Compound & Space group & Case & measured & Method & Remark & Result \\
\hline
monoclinic YSc$_{4}$InN$_{6}$ & Cm & - & - & r²SCAN & - & mean electron mass 0.30 electron masses \\
YTaO4 & P-4m2 & - & - & PBEsol & doubtful & mean electron mass 0.65 electron masses \\
orthorhombic SnZn$_{3}$O$_{4}$ & Imm2 & - & - & r²SCAN & - & computed band gap 1.9 eV \\
trigonal Se & P3$_{1}$21 & - & shear modulus 6.6 GPa (trigonal gray, polycrystal), Young's modulus 23.4 GPa (hexagonal, isotropic average of single-crystal elastic constants, ultrasonics), C11 18.7 GPa (hexagonal, single crystal, 300 K), C12 7.3 GPa (trigonal, single crystal, 298 K), C13 26.2 GPa (hexagonal, single crystal, 300 K) & PBEsol+D4 & - & shear modulus (Hill average) 25.87 GPa; Young's modulus (Hill average) 63.44 GPa; elastic constant C11 52.61 GPa; elastic constant C12 13.71 GPa; elastic constant C13 36.66 GPa \\
monoclinic ordered In$_{0.25}$Sc$_{0.75}$N & Pm & lattice parameters set to InGa$_{3}$N$_{4}$ values & - & PBEsol & - & mean electron mass 0.46 electron masses \\
monoclinic ordered Sn$_{0.25}$Si$_{0.75}$O$_{2}$ & C2/m & under biaxial strain of -1% in the (010) plane & - & PBE & - & mean electron mass 0.36 electron masses \\
SnMoSe4 & P3m1 & - & - & rev-vdW-DF2 & - & density 6.274 g/cm³; mean distance to the nearest neighbour 2.642 Å; lattice constant a 3.628 Å; lattice constant c 12.32 Å; mean distance from the Se site to its 3 nearest neighbours 2.642 Å \\
HfW2MoN4 & P-3m1 & -1.2% biaxial strain in the (11-20) plane & - & r²SCAN & - & density of states within about 0.2 eV of the Fermi level 0.333 states/eV per atom; energy relative to the unstrained cell 7.125 meV/atom; mean in-plane stress, positive in tension -8.976 GPa \\
rhombohedral GaB$_{4}$N$_{3}$As$_{2}$ & R3m & - & - & GFN1-xTB (tight binding) & - & density of states within about 0.2 eV of the Fermi level 0.018 states/eV per atom \\
cubic Mg$_{7}$Nb & Fm$\bar{3}$m & - & - & PBE & - & longitudinal speed of sound in a polycrystal 5.908 km/s; transverse speed of sound in a polycrystal 3.382 km/s; elastic Debye temperature 404.2 K \\
tetragonal Co$_{2}$NiSi$_{6}$ & I4/mmm & under biaxial strain of -1% in the (100) plane & - & GFN1-xTB (tight binding) & - & volume 14 Å³ per atom \\
hexagonal ScBi$_{2}$AlO$_{6}$ & P$\bar{6}$m2 & - & - & MACE-MPA-0+D3(BJ) (machine-learned potential) & - & bulk modulus 139 GPa \\
cubic CaFCl & F$\bar{4}$3m & - & - & LDA & - & computed band gap 6.0 eV \\
cubic CrIr$_{3}$ & Pm$\bar{3}$m & - & - & revPBE & - & net moment 0.3 μB per atom \\
AuHO$_{2}$ & - & nanosheet & - & HSEsol & - & computed band gap 3.0 eV \\
tetragonal K$_{2}$TaVO$_{6}$ & P4mm & - & - & PET-OMat-S (machine-learned potential) & without LO-TO splitting & top optical phonon 925 cm⁻¹ \\